DFT results

crystal	space group	case	theory	result
Fe3CoPd4Ni4	Pmm2, orthorhombic	+1.6% biaxial strain in the (001) plane	DFT (r2SCAN)	magnetic moment 1.33 μB per atom
KLiZnS2	I-4m2, tetragonal	-	DFT (PBEsol)	volume 20.0 Å³ per atom